First-principles data

clean (110) surface of molybdenum in comparison with amorphous SiO₂ bearing 4.1 OH per square nanometer, initial uptake of bis(cyclopentadienyl)dihydridomolybdenum after the inhibitor acetylacetone (enol) (100 Pa; a layer with a one-molecule gap in each cell wherever it stays), precursor at 10 Pa | transition-state theory on rev-vdW-DF2//r2SCAN+rVV10 (no better than guessing on published processes) (remark: this method missed its lab check on sticking probabilities; first steps on ideal surfaces, not a film's selectivity; one patch of a glass that a learned potential made; the slab has a lower form; this approach missed its lab check on selectivity; uptake on Mo(110) may be too high; uptake on SiO2 may be too high) | log10 of the relative uptake rate on Mo(110) versus SiO₂ at 350 °C -8.2